DFT results

ordered Ba0.5Sr0.5ZrO3 in P4/mmm; HSEsol (remark: doubtful: it includes the strain energy of another functional's geometry); energy relative to the Amm2 order: 2.016 meV/atom